Computed values

formula & case & method & result \\
\hline
Ru & diffusion of the Re_Ru-V_Ru complex, path: the lowest for long-range travel & r2SCAN & migration barrier 2.41 eV \\
gaseous SbOF2 & name: difluorooxoantimony & ωB97X-D3(BJ) & Sb-O distance 1.950 Å; Sb-F distance (center to ligand) 1.891 Å; F-Sb-F angle 93 degrees; F-Sb-O angle 97 degrees \\